r²SCAN+rVV10 gives CHF3 adsorbate on β-phase Si3N4(0001) with 6.0 F and 6.0 NH per nm² (non-dissociative adsorption, θ = 0.67 nm⁻²) a shortest nonbonded C···F distance between adsorbate C and surface F of 2.93 Å, a largest change in carbon-hydrogen bond length on adsorption of -0.003 Å and a largest change in carbon-fluorine bond length on adsorption of 0.003 Å.